PET-OMAD-S (machine-learned potential) run on Sc3IrGa2AlGe2 (Amm2) finished: shear modulus (VRH average) = 61.71 GPa, isotropic Young's modulus in the Voigt–Reuss–Hill (VRH) scheme = 154.7 GPa, ν (Hill average) = 0.253, polycrystalline P-wave velocity = 5.198 km/s, transverse sound velocity vt of the polycrystalline aggregate = 2.988 km/s, ΘD (elastic) = 383.9 K
LDA run on Ti2MoAl5 (I4/mmm) finished: enthalpy of formation = -0.32 eV per atom
PBEsol run on VTiRh6 (P4/mmm) finished: enthalpy of formation = -0.53 eV per atom
PBEsol run on IrCu (P4mm) finished: room-temperature resistivity = 16.8 uOhm cm
WC run on Ag4AuSn (C2) (remark: doubtful: it includes the strain energy of another functional's geometry) finished: Au5Sn–Ag5Sn mixing energy (R32 endmembers as reference) = -23.53 meV/atom
r2SCAN run on Sb2AlNAs2 (P3m1) finished: average DOS within approximately ±0.2 eV of the Fermi level = 0.363 states/eV per atom
r2SCAN run on CaIn2P2 (R-3m) finished: lowest zone-centre optic mode frequency (negative when imaginary) = 65.80 cm-1
HISS run on In2GaAsPSb (Cm) finished: calculated direct band gap = 0.884 eV, directionally averaged hole effective mass (harmonic mean) = 0.137 mₑ
SevenNet-0 (machine-learned potential) run on Sr3VBiO8 (R3m) finished: lowest zone-centre optic mode frequency (negative when imaginary) = -149.3 cm-1
r2SCAN run on Be4HgS5 (R3m) finished: lowest zone-centre optic mode frequency (negative when imaginary) = 33.42 cm-1
r2SCAN run on Cs4RbCuO2Se (P4/mmm) (remark: doubtful) finished: average high-frequency dielectric constant = 3.341, static refractive index n(0) averaged over directions = 1.828
SevenNet-0 (machine-learned potential) run on Li2CdSnSe2Te2 (C2) finished: volume = 29.9 Å³/atom
PET-MAD-S 1.6 (machine-learned potential) run on SnSSe (I4_1md), +1.5% axial strain along [110] at fixed cross-section finished: energy relative to the unstrained structure = 1.069 meV/atom, uniaxial tensile stress (negative in compression) = 0.917 GPa
r2SCAN+D3(BJ)-ATM run on SnHfSi2O7 (C2) finished: average high-frequency dielectric constant = 3.830, static refractive index n(0) averaged over directions = 1.957
PET-OMAD-S (machine-learned potential) run on ordered HfZr0.5Ti0.5Si (Fmm2) finished: shear modulus (VRH average) = 80.44 GPa, isotropic Young's modulus in the Voigt–Reuss–Hill (VRH) scheme = 198.1 GPa, ν (Hill average) = 0.231, polycrystalline P-wave velocity = 5.161 km/s, transverse sound velocity vt of the polycrystalline aggregate = 3.052 km/s, ΘD (elastic) = 386.2 K
HSE06 run on La6CuAuGa4 (I4/mmm) finished: polycrystalline P-wave velocity = 3.573 km/s, transverse sound velocity vt of the polycrystalline aggregate = 1.933 km/s, ΘD (elastic) = 214.8 K
PBEsol run on Nb2Al3 (P4/m) finished: enthalpy of formation = -0.32 eV per atom
LAK run on Sr2Rh3Al (R-3m) (remark: doubtful: it includes the strain energy of another functional's geometry) finished: enthalpy of formation = -0.49 eV per atom
HSE06 run on TiCuCoAl (F-43m), on the lattice of TiIrCoAl finished: calculated Eg = 0.00 eV
PBEsol run on ZrMo2N3 (P-6m2) finished: bulk modulus K = 323 GPa
PBEsol run on Y2O2Se (P-3m1), -1% strain applied along the [11-20] axis finished: volume = 16.8 Å³/atom
r2SCAN run on Mg2PbSiP4 (I-4), same cell size and shape as Mg2PbSiAs4 (remark: without LO-TO splitting) finished: highest optical phonon frequency at Γ = 401 cm-1
evGW0@r2SCAN run on LiRbS (P4_2/mmc) finished: calculated direct band gap = 3.809 eV
r2SCAN run on VCrB (Ima2) finished: calculated density = 6.414 g/cm³, mean nearest-neighbour (NN) spacing = 2.199 angstrom, unit cell dimension a = 4.332 angstrom, b-axis length = 5.219 angstrom, lattice parameter c = 5.210 angstrom, mean interatomic distance between chromium and its 15 nearest neighbouring atoms = 2.563 angstrom